Computed values

Formula; System; Theory; Result
a 2-atom Al cluster on monolayer MoSe2; lowest flat-lying form; r²SCAN+rVV10; "min. d(Al–Al), intracluster 2.73 Å; d_min(Se_surf) 2.61 Å; cluster charge by Bader (QTAIM) partitioning 1.28 e; sum of the Hirshfeld spin moments of the cluster atoms 0.0 μB; cluster adhesion energy referenced to the unrelaxed gas-phase cluster in its supported shape (positive means bound) 1.53 eV"
5-atom Al cluster on hydroxylated monoclinic HfO2(-111), with 2.3 terminal OH and 2.3 bridging OH per nm²; energetically preferred flat adsorption geometry; r²SCAN+rVV10; "min. d(Al–Al), intracluster 2.50 Å; d_min(O_surf) 1.91 Å; sum of the Hirshfeld spin moments of the cluster atoms 0.4 μB; cluster adhesion energy referenced to the unrelaxed gas-phase cluster in its supported shape (positive means bound) 4.86 eV"
1T-HfS2-monolayer-supported Al2 cluster; energetically preferred 3D or upright adsorption geometry; r²SCAN+rVV10; "min. d(Al–Al), intracluster 2.78 Å; d_min(S_surf) 2.36 Å; cluster charge by Bader (QTAIM) partitioning 1.73 e; sum of the Hirshfeld spin moments of the cluster atoms 0.0 μB; cluster adhesion energy referenced to the unrelaxed gas-phase cluster in its supported shape (positive means bound) 2.46 eV"